## Ba6Zn2Ta3WO18 (I4/mmm)
r2SCAN results
largest site-resolved magnetic moment: 0.29 μB
net magnetization: 0.00 T
energetic preference for ferromagnetism over the lowest-lying alternative ordering: -75 meV per magnetic atom

## Y8Bi5Sn3Te24 (yttrium bismuth tin telluride) (Cm), (001)-oriented surface
RPBE results
E_ads of CO (RPBE): -0.01 eV

## Mn5GaB2 (manganese gallium boride) (I4/mcm)
r2SCAN results
formation energy: -0.23 eV per atom

## intermetallic Ni3CuAl4 (Im-3m), V(Cu)[0] defect
r2SCAN results
M_tot(with vacancy) − M_tot(pristine): 0.00 μB

## Ca5Ag4Mg5F24 (calcium silver magnesium fluoride) (P21/c)
r2SCAN results
mean atomic volume: 12.5 Å³/atom

## Ni8GeSi7 (P-1)
r2SCAN results
modulus of rigidity (G): 89 GPa
Young's modulus E: 228 GPa

## Pd2Pt3 (R-3m)
r2SCAN results
remark: the magnetic order is undecided
largest site-resolved magnetic moment: 0.31 μB
net magnetization: 0.21 T
absolute spin polarisation at the Fermi level: 31 %
energetic preference for ferromagnetism over the lowest-lying alternative ordering: 2 meV per magnetic atom

## NaTe2 (I4/mcm)
r2SCAN results
net spin moment: 0.00 μB/atom

## HfTi2TaVC5 (Cm)
r2SCAN results
remark: the magnetic order is undecided
largest site-resolved magnetic moment: 0.30 μB
net magnetization: 0.00 T
absolute spin polarisation at the Fermi level: 0.00 %
energetic preference for ferromagnetism over the lowest-lying alternative ordering: -1 meV per magnetic atom

## CH3NH3TlGe2Cl5F (P1)
r²SCAN+rVV10 results
formation energy: -0.86 eV per atom

## Sc3Hf2Sn3 (P63/mcm)
r2SCAN results
compression modulus: 95 GPa

## MgGaBO4 (Imma), (011)-oriented surface
r2SCAN results
ionization potential (IP): 5.37 eV

## Ti10Cd2PbB16 (titanium cadmium lead boride) (P3m1)
PBEsol results
density ρ: 5.97 g/cm^3
formation energy with respect to competing phases: 24 meV/atom
density of states at the Fermi level: 0.24 per eV per atom

## K2AgSbS3 (P213)
mBJ results
calculated minimum direct gap minus fundamental gap with the modified Becke–Johnson potential: 0.02 eV

## BaI2 (P-3m1)
optB86b-vdW results
density ρ: 4.29 g/cm^3
expt.: BaI2 (Pnma): density 5.15 g/cm³ (printed as specific gravity)

## GaVO4 (gallium vanadium oxide) (C2/m)
r2SCAN results
modulus of rigidity (G): 64 GPa
Young's modulus E: 170 GPa

## InP (indium phosphide) (P42/mnm)
r²SCAN+rVV10 results
density ρ: 4.51 g/cm^3
formation energy with respect to competing phases: 79 meV/atom
cohesion energy: 3.37 eV per atom
expt.: InP (F-43m): cohesive energy 3.48 eV per atom; InP (zincblende, F-43m): density 4810 kg/m³ (298 K)

## intermetallic WPt3 (C2/m)
r2SCAN results
mean atomic volume: 15.2 Å³/atom

## W4GeSi7 (P4mm)
r2SCAN results
net spin moment: 0.00 μB/atom

## Ba3Sc2Te2O12 (P-6m2), (10-11)-oriented surface
r2SCAN results
remark: may be polar
surface energy per unit area: 1.02 J/m2

## In4GaTe5 (Cmcm)
the study of doping limits (r²SCAN+rVV10, against HSE06's band edges) results
lowest Fermi level attainable by p-type doping, referenced to the VBM: -0.61 eV
EC − EF at the n-type doping limit: -0.28 eV

## Cd2In2Se5 (C2)
r²SCAN+rVV10 results
net spin moment: 0.00 μB/atom

## La2Tm3Ru2 (C2/c), (100) surface
PBEsol results
surface energy per unit area: 1.07 J/m2

## intermetallic Fe4NiAu2 (I4/mmm)
r2SCAN results
formation energy: 0.03 eV per atom